gaseous Rh(acac)(C2H4)2, name: (acetylacetonato)bis(ethylene)rhodium by ωB97M-V//ωB97X-D3(BJ) (remark: not checked against measurements; spin-contaminated) → E(neutral) − E(anion) at the anion's equilibrium geometry 2.53 eV
gaseous PH(NH2), name: amidohydridophosphorus by r²SCAN-D4//ωB97X-D3(BJ) (remark: not checked against measurements) → E(neutral) − E(anion) at the anion's equilibrium geometry 0.85 eV